Calculated properties

1. La4Si7 in C2/m, neutral silicon vacancy defect, 8j site at (0.12, 0.25, 0.96), Si-rich conditions: r2SCAN meta-GGA formation energy 0.2 eV
2. alpha-quartz O2Si, magnesium on the silicon site paired with a copper interstitial: HSE06 hybrid DFT (remark: Mg_Si–Cu_i(0) can rearrange into a lower defect; Mg_Si–Cu_i can rearrange into a lower defect) net spin moment (charge 0) 1 μB
3. AlInO8W2(0001) surface in P-3m1, terminated by half a plane of In over O: r²SCAN+U empty surface states below conduction bottom 0.36 eV, tensile surface stress averaged over directions 0.6 N/m
4. CdGa4As4Se in R3m, O on As's site, site 3a at 0 0 0.05, in the growth that favours it most: r²SCAN with HSE06 band edges formation energy with Fermi level in mid gap 2.01 eV
5. ZrSiO4 in I41/amd, interstitial H next to interstitial H: HSE06 hybrid DFT transition level above valence band (+2/0) 3.86 eV, transition level below conduction band (+2/0) 2.60 eV, transition level above valence band (0/-2) 5.59 eV, transition level below conduction band (0/-2) 0.86 eV
6. ordered In0.5Al0.5P in P-4m2, chromium on the indium site: HSE06 hybrid DFT emission width at 300 K (electron capture at charge 0) 0.27 eV
7. Li2CdSiS4 in Pmn21, Ag on Cd's site, in the growth that favours it most: r²SCAN with HSE06 band edges (remark: further charges may be stable) formation energy with Fermi level at valence band top (charge +1) 0.75 eV, formation energy with Fermi level at valence band top (charge 0) 0.51 eV, formation energy with Fermi level at valence band top (charge -1) 1.83 eV
8. ThNI in P4/nmm, interstitial I, in the growth that favours it most: r²SCAN+rVV10 with HSE06 band edges formation energy with Fermi level in mid gap 3.94 eV
9. MgO4PRb(001) surface in Pnma, terminated by O over Rb: r2SCAN meta-GGA outer atoms move out from slab middle (O) -0.51 Å
10. CuO6PtSr3(001) surface in C2/c, terminated by Sr over O, from the bulk band edges: HSE06 hybrid DFT electron affinity 1.1 eV
11. Hf2N(100) surface in Pnnm, terminated by Hf over N: r2SCAN meta-GGA tensile surface stress averaged over directions 7.9 N/m
12. WRh3 in P63/mmc, (10-11) surface, ending in WRh over 2 Rh: r2SCAN meta-GGA tensile surface stress averaged over directions 2.7 N/m
13. FePt2Ti(101) surface in I4/mmm, terminated by half a plane of Ti over Pt: r2SCAN meta-GGA tensile surface stress averaged over directions 2.3 N/m
14. AlB2-type B2Hf in P6/mmm, dilute oxygen on the boron site: r2SCAN meta-GGA (remark: with a chemical potential of -1.6 eV for the replaced atom) heat of solution from its element 0.34 eV
15. Ge4Ni4Sc3(121) surface in Immm, terminated by Ni over Ge: r2SCAN meta-GGA outer atoms move out from slab middle (Ni) -0.29 Å
16. Cu2FO4P in C2/c, neutral phosphorus vacancy defect, P-rich: r2SCAN meta-GGA formation energy 11.3 eV
17. hafnon (HfO4Si), phosphorus on the silicon site paired with phosphorus on the silicon site: HSE06 hybrid DFT binding energy (positive if they attract) (P_Si(+1) + P_Si(+1) → P_Si–P_Si(+2)) -0.26 eV, binding energy (positive if they attract) (P_Si(-1) + P_Si(+1) → P_Si–P_Si(0)) 0.27 eV, binding energy (positive if they attract) (P_Si(-1) + P_Si(-1) → P_Si–P_Si(-2)) -0.34 eV
18. O9S2Zn3 in P2_1/m, lithium on the zinc site, 2e (0.37, 0.25, 0.26): DD-RSH-CAM (remark: further charges may be stable) transition level above valence band (0/-1) 2.88 eV, transition level below conduction band (0/-1) 5.47 eV
19. SbTa in P4/nmm: r²SCAN+rVV10 calculated band gap with spin-orbit coupling 0.00 eV
20. zircon O4ScV, vanadium vacancy defect: r²SCAN with HSE06 band edges (remark: further charges may be stable) unpaired electrons (charge -5) 0.00
21. Rb2S4SrTh in P2/m, niobium on the thorium site: r²SCAN+rVV10 with HSE06 band edges (remark: further charges may be stable) zero phonon line (electron capture at charge +1) 1.63 eV, relaxation energy (electron capture at charge +1) 0.50 eV, mean phonon energy (electron capture at charge +1) 34 meV, lower bound on the Huang Rhys factor (electron capture at charge +1) 14.7, classical barrier to nonradiative capture (electron capture at charge +1) 0.65 eV, emission peak if radiative (electron capture at charge +1) 1.14 eV
22. SrMo0.25Ru0.75O3 in Pm-3m, random solid solution: r²SCAN+U mean nearest neighbour distances (Mo–O) 1.97 Å, mean nearest neighbour distances (Ru–O) 2.00 Å
23. Ge4Li4Nd3(001) surface in Immm, terminated by half a plane of Nd over 2 Li and, on the other side, terminated by half a plane of Nd over NdGe2: r2SCAN meta-GGA mean surface energy 1.13 J/m², mean tensile surface stress averaged over directions 0.5 N/m
24. cotunnite-type Cl2Eu(011) surface, terminated by Cl over Cl and Eu, from the bulk band edges: HSE06 hybrid DFT electron affinity 2.2 eV
25. ordered NiGe0.25Si0.75 in P2_1/m, neutral silicon vacancy defect, Wyckoff 2e, x = 0.18, y = 0.25, z = 0.79, silicon-rich growth conditions: r2SCAN meta-GGA unrelaxed formation energy 1.95 eV, change of net moment 0.0 μB
26. ordered InAs0.25P0.75 in P-43m, silicon on the phosphorus site: r²SCAN+rVV10 with HSE06 band edges transition level above valence band (0/-1) 0.12 eV, transition level below conduction band (0/-1) 1.02 eV
27. (Al0.979Dy0.021)2O3 in R-3c, random solid solution: r2SCAN meta-GGA volume 9 Å³/atom
28. Ba2Sb2Zn(110) surface in Ibam, terminated by Ba over Sb: r²SCAN+rVV10 tensile surface stress averaged over directions 0.2 N/m
29. Fe3O3Se2Sr2(110) surface in Pbam, terminated by SrSe over O, from the bulk band edges: r2SCAN meta-GGA ionization potential 3.0 eV
30. Ge5Ir3La2(021) surface in Ibam, terminated by Ge5Ir3La2 over Ge5Ir3La2: r2SCAN meta-GGA surface energy 1.3 J/m2
31. Ag2AlGaSe4 in I-4, fluorine on the selenium site, in the growth environment that most promotes this defect: r²SCAN+rVV10 with HSE06 band edges formation energy with Fermi level at valence band top (charge +1) 1.18 eV, formation energy with Fermi level at valence band top (charge -1) 3.35 eV
32. BO8PPb4 in P2_1/c, lead vacancy defect, 4e (0.27, 0.51, 0.77), under optimal growth conditions for forming this defect: r²SCAN with HSE06 band edges (remark: further charges may be stable) formation energy with Fermi level in mid gap 0.82 eV